Calculated properties

LaMo$_{11}$Ir$_4$ (P1), dopants on mutually distant sites | MS1 (remark: doubtful: it includes the strain energy of another functional's geometry) | pair association energy (negative favors association): -0.633 eV
InS (R-3m), 2D slab, number of layers: 2 | rVV10 | IP: 6.20 eV
K$_3$Sb$_2$ (C2/c) | r2SCAN meta-GGA | lattice constant a: 9.259 angstrom | b-axis lattice constant: 9.535 angstrom | cell parameter along the c axis: 9.261 angstrom | calculated density: 3.047 g/cm³ | mean nearest-neighbour distance: 3.280 angstrom | ∠(a, c) of the conventional cell: 105.8 °
CaLaNi$_4$Ge$_2$ (11-20) (P-6m2), 10.2 Å thick film | HSEsol | density of electronic states g(E) within roughly 0.2 eV on either side of the Fermi level: 0.446 states/eV per atom
Nb$_{14}$PtSn (Cmmm) | r2SCAN+rVV10 | density of electronic states g(E) within roughly 0.4 eV on either side of the Fermi level: 0.973 states/eV per atom
TaSn$_3$S$_8$ (C2/m), 2D slab, 1L | r2SCAN+D3(BJ) | calculated band-gap energy: 0.00 eV
HfTiGe2O8 (P2), neutral Ge vacancy (site 2 of 2), 24-atom cell | r2SCAN meta-GGA | total spin magnetic moment of the cell: 4 μ_B | largest local spin magnetic moment μ$_{spin}$: 0.785 μ_B
RbNaO (P4/nmm), neutral vacancy on the rubidium sublattice, 24-site supercell, all Δμ = 0 relative to the elemental phases | DFT (PBEsol) | ΔE$_f$: 1.72 eV
Ga$_2$S$_5$ (C2/m) | rev-vdW-DF2 | calculated band-gap energy: 1.30 eV
BaPdInSn$_2$ (1 0 0) (I4mm), 9.7 Å thick film | r2SCAN+SOC | E$_{vac}$ − E$_F$: 3.59 eV
cubic CdTe, tin at the tellurium position, 1 of 16 replaced | r2SCAN meta-GGA | total spin magnetic moment of the cell: 2.001 μ_B | largest local spin magnetic moment μ$_{spin}$: 0.460 μ_B
CdZn$_5$S$_5$Se (Cm) | HSE06 hybrid DFT | calculated maximum bandgap in the neighbourhood of the Fermi energy: 2.490 eV | calculated gap between the highest occupied and lowest unoccupied levels: 2.490 eV
SrYF5 (C2/c), Cd substituting for Y, 1 in 4 | DFT (PBEsol) | substitutional energy: 10.87 eV
CoNi$_2$ (I4$_1$/amd) | DFT (PBEsol) | E$_f$: 0.00 eV/atom
Zr6FeAs2 (P-62m) | r2SCAN meta-GGA | density of electronic states g(E) within roughly 0.4 eV on either side of the Fermi level: 0.872 states/eV per atom | isotropic shear modulus μ (Hill approximation): 66.36 GPa | VRH-averaged elastic modulus E: 170.2 GPa | stiffness matrix element C11: 214.3 GPa | stiffness matrix element C12: 85.71 GPa | stiffness matrix element C13: 96.58 GPa
AlVO4 (F-43m), Ru substituting for V, 1 in 4 | HSE06 hybrid DFT | substitutional energy: 7.63 eV
Ba$_8$IrO$_2$ (P-1), neutral vacancy on the barium sublattice (9-fold site), 33-atom host supercell | r2SCAN meta-GGA (remark: doubtful: the average over energy may be far from the value at the Fermi level itself, and can even change the other way) | density of electronic states g(E) within roughly 0.4 eV on either side of the Fermi level: 0.825 states/eV per atom
In$_2$GaP$_2$As (Cm), cadmium at the indium position (next to 1 As and 3 P), 1 of 12 replaced | r2SCAN+rVV10 (remark: doubtful: it includes the strain energy of another functional's geometry) | substitutional energy: 1.07 eV
Sn2BiSb3Te8 (Cm), neutral Te interstitial, 42-atom cell | DD-RSH-CAM | calculated maximum bandgap in the neighbourhood of the Fermi energy: 0.351 eV | calculated gap between the highest occupied and lowest unoccupied levels: 0.351 eV
NbWMo$_2$ (Immm) | r2SCAN meta-GGA | density of electronic states g(E) within roughly 0.2 eV on either side of the Fermi level: 0.422 states/eV per atom | average Fermi velocity: 7.822 10⁵ m/s
CsO (Cmce), (110) surface, 15.9 Å film | r2SCAN meta-GGA | surface energy σ: 0.25 J/m2
Sc$_2$AsSe (R-3m) | HSE06 hybrid DFT (remark: doubtful: it includes the strain energy of another functional's geometry) | E$_f$: -1.74 eV/atom
Hf$_3$TaAl$_2$C$_2$ (P3m1), scandium at the hafnium position (site 2 of 3), 1 of 12 replaced | r2SCAN+SOC (remark: doubtful: it includes the strain energy of another functional's geometry) | substitutional energy: 0.48 eV
Sc$_3$FeC$_3$ (Cmcm), neutral vacancy on the scandium sublattice (site 2 of 2), 28-atom host supercell | DFT (PBEsol) | average displacement of first-nearest-neighbor atoms away from the defect site: 0.089 angstrom | maximum atomic displacement in the host lattice: 0.186 angstrom
Mg$_4$Ta$_3$MnN$_8$ (R-3m), neutral magnesium-on-tantalum antisite defect, 32-atom host supercell | DFT (PBEsol) | density of electronic states g(E) within roughly 0.4 eV on either side of the Fermi level: 0.243 states/eV per atom | spin polarization near the Fermi level: -35.08 % | total spin magnetic moment of the cell: 4.257 μ_B | largest local spin magnetic moment μ$_{spin}$: 2.267 μ_B
Bi$_5$S$_8$ (F-43m), phosphorus at the sulfur position (3-fold site), 1 of 16 replaced | r2SCAN meta-GGA (remark: doubtful: the cells may differ in a second way, such as a distortion that only some of them made, so their differences needn't come from the stated change) | density of electronic states g(E) within roughly 0.4 eV on either side of the Fermi level: 0.292 states/eV per atom
RuNiCu$_2$Al$_4$ (Amm2) | vdW-DF3-opt2 | density of electronic states g(E) within roughly 0.4 eV on either side of the Fermi level: 0.318 states/eV per atom
monoclinic Y4SiPTe2 (P2/m), neutral C interstitial defect (C_i), 32-site supercell | DFT (PBEsol) | density of electronic states g(E) within roughly 0.4 eV on either side of the Fermi level: 0.300 states/eV per atom
LuNiIn$_2$ (Cmcm) | r2SCAN meta-GGA | atomic volume: 19.8 Å3/atom
Pt4Pd3Al (C2/m), Tl substituting for Al, 1 in 4 | DFT (PBEsol) | substitutional energy: 2.81 eV
V$_4$AuC$_2$S (P-6m2), neutral sulfur-on-gold antisite defect, 32-atom host supercell | DFT (PBEsol) | density of electronic states g(E) within roughly 0.4 eV on either side of the Fermi level: 0.651 states/eV per atom
MnCo$_3$Ga$_2$ (P-3m1), neutral cobalt-on-gallium antisite defect (site 1 of 3), 36-atom host supercell | r2SCAN meta-GGA | average displacement of first-nearest-neighbor atoms away from the defect site: -0.066 angstrom | maximum atomic displacement in the host lattice: 0.077 angstrom